[scalar-relativistic r²SCAN] an isolated pair of neutral Mg and Ru atoms, lowest electronic state found: ε_HOMO(R = 0.2 Å) = -3.65 eV, ε_HOMO(R = 0.25 Å) = -3.51 eV, ε_HOMO(R = 0.3 Å) = -3.42 eV, ε_HOMO(R = 0.35 Å) = -3.66 eV, ε_HOMO(R = 0.4 Å) = -3.77 eV, ε_HOMO(R = 0.45 Å) = -5.45 eV
[scalar-relativistic r²SCAN] pair of neutral Fe and Ag atoms in vacuum, energetically most favorable electronic state identified: ε_HOMO(R = 2.2 Å) = -3.51 eV
[scalar-relativistic r²SCAN] pair of neutral Ne and Hg atoms in vacuum, energetically most favorable electronic state identified: ε_HOMO(R = 1.2 Å) = -2.69 eV, ε_HOMO(R = 1.3 Å) = -3.11 eV, ε_HOMO(R = 1.4 Å) = -3.67 eV, ε_HOMO(R = 1.5 Å) = -4.25 eV, ε_HOMO(R = 1.6 Å) = -4.78 eV, ε_HOMO(R = 1.8 Å) = -5.59 eV
[scalar-relativistic r²SCAN] pair of neutral He and Au atoms in vacuum, energetically most favorable electronic state identified: ε_HOMO(R = 0.35 Å) = -3.18 eV, ε_HOMO(R = 0.4 Å) = -3.24 eV, ε_HOMO(R = 0.45 Å) = -3.30 eV, ε_HOMO(R = 0.5 Å) = -3.34 eV, ε_HOMO(R = 0.6 Å) = -3.42 eV, ε_HOMO(R = 0.7 Å) = -3.53 eV
[scalar-relativistic r²SCAN] isolated system of two neutral arsenic atoms, energetically most favorable electronic state identified: ε_HOMO(R = 0.25 Å) = -2.47 eV, ε_HOMO(R = 0.3 Å) = -2.52 eV, ε_HOMO(R = 0.35 Å) = -3.51 eV, ε_HOMO(R = 0.4 Å) = -5.50 eV, ε_HOMO(R = 0.45 Å) = -3.87 eV, ε_HOMO(R = 0.5 Å) = -3.20 eV
[scalar-relativistic r²SCAN] pair of neutral Mn and Pb atoms in vacuum, energetically most favorable electronic state identified: ε_HOMO(R = 1.4 Å) = -4.20 eV, ε_HOMO(R = 1.5 Å) = -4.31 eV, ε_HOMO(R = 1.6 Å) = -4.29 eV, ε_HOMO(R = 1.8 Å) = -4.34 eV, ε_HOMO(R = 2 Å) = -4.59 eV, ε_HOMO(R = 2.2 Å) = -4.79 eV
[scalar-relativistic r²SCAN] an isolated pair of neutral Xe and La atoms, lowest electronic state found: ε_HOMO(R = 0.8 Å) = -4.35 eV, ε_HOMO(R = 0.9 Å) = -3.52 eV, ε_HOMO(R = 1 Å) = -3.02 eV, ε_HOMO(R = 1.1 Å) = -2.57 eV, ε_HOMO(R = 1.2 Å) = -2.42 eV, ε_HOMO(R = 1.3 Å) = -2.05 eV
[scalar-relativistic r²SCAN] pair of neutral Al and Y atoms in vacuum, energetically most favorable electronic state identified: ε_HOMO(R = 1.1 Å) = -3.20 eV, ε_HOMO(R = 1.2 Å) = -3.48 eV, ε_HOMO(R = 1.3 Å) = -3.53 eV, ε_HOMO(R = 1.4 Å) = -3.56 eV, ε_HOMO(R = 1.5 Å) = -3.54 eV, ε_HOMO(R = 1.6 Å) = -3.46 eV
[scalar-relativistic r²SCAN] pair of neutral Ne and Ag atoms in vacuum, energetically most favorable electronic state identified: ε_HOMO(R = 1.8 Å) = -4.14 eV, ε_HOMO(R = 2 Å) = -4.35 eV, ε_HOMO(R = 2.2 Å) = -4.51 eV, ε_HOMO(R = 2.4 Å) = -4.64 eV, ε_HOMO(R = 2.6 Å) = -4.74 eV, ε_HOMO(R = 2.8 Å) = -4.80 eV
[scalar-relativistic r²SCAN] pair of neutral Be and Kr atoms in vacuum, energetically most favorable electronic state identified: ε_HOMO(R = 0.8 Å) = -3.42 eV, ε_HOMO(R = 0.9 Å) = -3.56 eV, ε_HOMO(R = 1 Å) = -3.60 eV, ε_HOMO(R = 1.1 Å) = -3.60 eV, ε_HOMO(R = 1.2 Å) = -3.57 eV, ε_HOMO(R = 1.3 Å) = -3.55 eV
[scalar-relativistic r²SCAN] an isolated pair of neutral Ca and Fe atoms, lowest electronic state found: ε_HOMO(R = 1.1 Å) = -3.95 eV, ε_HOMO(R = 1.2 Å) = -3.02 eV, ε_HOMO(R = 1.3 Å) = -2.40 eV, ε_HOMO(R = 1.4 Å) = -2.96 eV, ε_HOMO(R = 1.5 Å) = -3.09 eV, ε_HOMO(R = 1.6 Å) = -3.31 eV
[scalar-relativistic r²SCAN] pair of neutral Te and Cs atoms in vacuum, energetically most favorable electronic state identified: ε_HOMO(R = 2.4 Å) = -3.93 eV, ε_HOMO(R = 2.6 Å) = -4.36 eV, ε_HOMO(R = 2.8 Å) = -4.12 eV
[scalar-relativistic r²SCAN] pair of neutral W and Pb atoms in vacuum, energetically most favorable electronic state identified: ε_HOMO(R = 1.6 Å) = -4.52 eV, ε_HOMO(R = 1.8 Å) = -4.58 eV, ε_HOMO(R = 2 Å) = -4.72 eV, ε_HOMO(R = 2.2 Å) = -4.45 eV, ε_HOMO(R = 2.4 Å) = -4.38 eV, ε_HOMO(R = 2.6 Å) = -4.20 eV
[scalar-relativistic r²SCAN] an isolated pair of neutral Br and Ru atoms, lowest electronic state found: ε_HOMO(R = 0.7 Å) = -4.95 eV, ε_HOMO(R = 0.8 Å) = -5.40 eV, ε_HOMO(R = 0.9 Å) = -5.19 eV, ε_HOMO(R = 1 Å) = -4.58 eV, ε_HOMO(R = 1.1 Å) = -5.02 eV, ε_HOMO(R = 1.2 Å) = -4.76 eV
[scalar-relativistic r²SCAN] an isolated pair of neutral Nb and Tc atoms, lowest electronic state found: ε_HOMO(R = 0.7 Å) = -2.69 eV, ε_HOMO(R = 0.8 Å) = -3.26 eV, ε_HOMO(R = 0.9 Å) = -3.52 eV, ε_HOMO(R = 1 Å) = -3.56 eV, ε_HOMO(R = 1.1 Å) = -3.55 eV, ε_HOMO(R = 1.2 Å) = -3.58 eV
[scalar-relativistic r²SCAN] pair of neutral Na and Rb atoms in vacuum, energetically most favorable electronic state identified: ε_HOMO(R = 3 Å) = -2.84 eV
[scalar-relativistic r²SCAN] an isolated pair of neutral Mn and Au atoms, lowest electronic state found: ε_HOMO(R = 2.2 Å) = -4.61 eV
[scalar-relativistic r²SCAN] an isolated pair of neutral Ru and In atoms, lowest electronic state found: ε_HOMO(R = 0.35 Å) = -4.78 eV, ε_HOMO(R = 0.4 Å) = -5.01 eV, ε_HOMO(R = 0.45 Å) = -5.04 eV, ε_HOMO(R = 0.5 Å) = -5.17 eV, ε_HOMO(R = 0.6 Å) = -4.73 eV, ε_HOMO(R = 0.7 Å) = -4.99 eV
[scalar-relativistic r²SCAN] pair of neutral Be and Mn atoms in vacuum, energetically most favorable electronic state identified: ε_HOMO(R = 1.4 Å) = -4.79 eV, ε_HOMO(R = 1.5 Å) = -4.36 eV, ε_HOMO(R = 1.6 Å) = -4.05 eV, ε_HOMO(R = 1.8 Å) = -4.18 eV, ε_HOMO(R = 2 Å) = -3.75 eV, ε_HOMO(R = 2.2 Å) = -3.42 eV
[scalar-relativistic r²SCAN] pair of neutral Rb and Xe atoms in vacuum, energetically most favorable electronic state identified: ε_HOMO(R = 2.2 Å) = -2.32 eV, ε_HOMO(R = 2.4 Å) = -2.28 eV, ε_HOMO(R = 2.6 Å) = -2.26 eV, ε_HOMO(R = 2.8 Å) = -2.25 eV, ε_HOMO(R = 3 Å) = -2.26 eV, ε_HOMO(R = 3.25 Å) = -2.28 eV
[scalar-relativistic r²SCAN] pair of neutral K and Co atoms in vacuum, energetically most favorable electronic state identified: ε_HOMO(R = 0.5 Å) = -2.79 eV, ε_HOMO(R = 0.6 Å) = -4.32 eV, ε_HOMO(R = 0.7 Å) = -4.49 eV, ε_HOMO(R = 0.8 Å) = -5.09 eV, ε_HOMO(R = 0.9 Å) = -6.09 eV, ε_HOMO(R = 1 Å) = -6.35 eV
[scalar-relativistic r²SCAN] pair of neutral Si and Ga atoms in vacuum, energetically most favorable electronic state identified: ε_HOMO(R = 1.8 Å) = -4.92 eV, ε_HOMO(R = 2 Å) = -4.92 eV, ε_HOMO(R = 2.2 Å) = -5.06 eV
[scalar-relativistic r²SCAN] pair of neutral B and S atoms in vacuum, energetically most favorable electronic state identified: ε_HOMO(R = 0.3 Å) = -1.55 eV, ε_HOMO(R = 0.35 Å) = -1.84 eV, ε_HOMO(R = 0.4 Å) = -2.02 eV, ε_HOMO(R = 0.45 Å) = -2.12 eV, ε_HOMO(R = 0.5 Å) = -2.17 eV, ε_HOMO(R = 0.6 Å) = -2.20 eV
[scalar-relativistic r²SCAN] pair of neutral Sr and Pd atoms in vacuum, energetically most favorable electronic state identified: ε_HOMO(R = 0.3 Å) = -3.20 eV, ε_HOMO(R = 0.35 Å) = -2.86 eV, ε_HOMO(R = 0.4 Å) = -1.36 eV, ε_HOMO(R = 0.45 Å) = -2.78 eV, ε_HOMO(R = 0.5 Å) = -3.41 eV, ε_HOMO(R = 0.6 Å) = -2.52 eV
[scalar-relativistic r²SCAN] pair of neutral Br and Rb atoms in vacuum, energetically most favorable electronic state identified: ε_HOMO(R = 2.2 Å) = -4.65 eV, ε_HOMO(R = 2.4 Å) = -5.02 eV
[scalar-relativistic r²SCAN] pair of neutral Al and W atoms in vacuum, energetically most favorable electronic state identified: ε_HOMO(R = 0.25 Å) = -4.73 eV, ε_HOMO(R = 0.3 Å) = -4.98 eV, ε_HOMO(R = 0.35 Å) = -5.27 eV, ε_HOMO(R = 0.4 Å) = -5.62 eV, ε_HOMO(R = 0.45 Å) = -4.79 eV, ε_HOMO(R = 0.5 Å) = -4.90 eV
[scalar-relativistic r²SCAN] pair of neutral V and Cs atoms in vacuum, energetically most favorable electronic state identified: ε_HOMO(R = 0.3 Å) = -6.06 eV, ε_HOMO(R = 0.35 Å) = -5.41 eV, ε_HOMO(R = 0.4 Å) = -4.15 eV, ε_HOMO(R = 0.45 Å) = -3.91 eV, ε_HOMO(R = 0.5 Å) = -3.57 eV, ε_HOMO(R = 0.6 Å) = -4.29 eV
[scalar-relativistic r²SCAN] pair of neutral Si and Hg atoms in vacuum, energetically most favorable electronic state identified: ε_HOMO(R = 0.25 Å) = -5.24 eV, ε_HOMO(R = 0.3 Å) = -4.04 eV, ε_HOMO(R = 0.35 Å) = -6.65 eV, ε_HOMO(R = 0.4 Å) = -6.93 eV, ε_HOMO(R = 0.45 Å) = -7.40 eV, ε_HOMO(R = 0.5 Å) = -7.77 eV
[scalar-relativistic r²SCAN] pair of neutral B and Se atoms in vacuum, energetically most favorable electronic state identified: ε_HOMO(R = 1.4 Å) = -6.89 eV, ε_HOMO(R = 1.5 Å) = -7.14 eV
[scalar-relativistic r²SCAN] single uncharged thallium atom in free space, most stable state found in spin-polarized calculations: highest occupied orbital energy = -2.89 eV
[scalar-relativistic r²SCAN] pair of neutral Ar and Au atoms in vacuum, energetically most favorable electronic state identified: ε_HOMO(R = 1.3 Å) = -3.75 eV, ε_HOMO(R = 1.4 Å) = -3.84 eV, ε_HOMO(R = 1.5 Å) = -3.96 eV, ε_HOMO(R = 1.6 Å) = -4.11 eV, ε_HOMO(R = 1.8 Å) = -4.49 eV, ε_HOMO(R = 2 Å) = -4.89 eV
[scalar-relativistic r²SCAN] pair of neutral Y and Mo atoms in vacuum, energetically most favorable electronic state identified: ε_HOMO(R = 1.3 Å) = -4.34 eV, ε_HOMO(R = 1.4 Å) = -3.56 eV, ε_HOMO(R = 1.5 Å) = -3.01 eV, ε_HOMO(R = 1.6 Å) = -2.65 eV, ε_HOMO(R = 1.8 Å) = -3.25 eV, ε_HOMO(R = 2 Å) = -3.80 eV